DFT results

tetragonal Gd2AuSn4 (P-4m2, #115) (+1.2% strain applied along the [100] axis) was studied in SevenNet-l3i5 (machine-learned potential), where its average volume per atom equals 27.2 Å³/atom.

WZ AlAs ((0001)-plane biaxial strain: -1.5%) was studied in SevenNet-0 (machine-learned potential), where its energy relative to the unstrained structure equals 4.775 meV per atom and its mean in-plane normal stress in the tension-positive convention equals -2.191 GPa.

rhombohedral LiMg2Mn3O8 (R3m, #160) (under 5 GPa pressure) was studied in PBEsol, where its average volume per atom equals 9.5 Å³/atom.

Within MACE-MPA-0+D3(BJ) (machine-learned potential), LaGaO3 (Imma) (+0.75% uniaxial strain along [001]) is found to have an energy relative to the unstrained structure of 0.543 meV per atom and a uniaxial stress (tension positive) of 1.955 GPa.

Within PBEsol, tetragonal La2Sb (I4/mmm, #139) is found to have a bulk elastic modulus of 57 GPa.

Within LDA, CdI2-type PtSe2 (remark: doubtful) is found to have a mean Fermi speed of 4.925 10⁵ m/s.

rhombohedral ZnSiPBi (R3m, #160) (under 2 GPa pressure) was studied in PBE, where its average volume per atom equals 24.2 Å³/atom.

Within PBEsol, Ti4ZnPbC2 (P-6m2) is found to have a formation enthalpy of -0.62 eV atom⁻¹.

tetragonal Pb2HfTiO6 (P4mm, #99) was studied in PBEsol, where its average volume per atom equals 13.4 Å³/atom.

Within LDA, hexagonal CsK2 (P63/mmc, #194) ((0001)-plane biaxial strain: -1%) is found to have an average volume per atom of 72.8 Å³/atom.

Within PBEsol, Li2TaVO6 (R3) is found to have a formation enthalpy of -2.55 eV atom⁻¹.

Within LDA, cubic PbZrO3 (Pm-3m) is found to have a formation enthalpy of -2.73 eV atom⁻¹.